La40O60 glass, electrons trapped by the film itself
functional: HSE06 hybrid DFT
remark: this method failed its lab check; a learned potential made the glass
SD of the (0/-1) level above EV over sites: 0.18 eV
SD of the (-1/-2) level above EV over sites: 0.14 eV
SD of the (0/-2) level above EV over sites: 0.11 eV

amorphous Al2O3, Sn on Al's site
functional: HSE06 hybrid DFT
remark: this method failed its lab check; a learned potential made the glass
SD of the (+1/0) level above EV over sites: 0.42 eV
SD of the (0/-1) level above EV over sites: 0.31 eV
SD of the (+1/-1) level above EV over sites: 0.26 eV